First-principles data

Task: estimate the transition-state theory on r²SCAN+rVV10 result for the reaction RuO4 → RuO3* + O* at a full inhibitor layer of 2,2,6,6-tetramethyl-3,5-heptanedione (enol) (bound by Hthd → C11H19O2* + ½ H2; 1.7 per nm²) on pristine (100) surface of TiN (supercell area 1.78 nm², p_gas = 10 Pa) (remark: not checked against measurements; from a constrained structure, not a true saddle; its electronic state is in doubt; no saddle was found; with estimated vibrations).
Answer: log10 of the reaction probability at 250 °C 0.0